PBE gives orthorhombic ScNbGe2 in Pmn21 (-0.75% biaxial strain parallel to (100)) a volume of 17.6 Å³ per atom.
LDA gives monoclinic SnGeSeTe in Pm (P = 0.5 GPa) a calculated band gap of 0.15 eV.
LDA gives tetragonal Ca3Fe2O6 in I4/mmm (in the Sr3Fe2O6 lattice) a mean distance to the nearest neighbour of 2.045 Å and a mean distance from the Ca site to its first shell of neighbours of 2.605 Å.
PBE gives tetragonal Ca2ScVO6 in I4/m (+2% biaxial strain parallel to (001)) (remark: doubtful) a mean electron effective mass of 0.98 electron masses.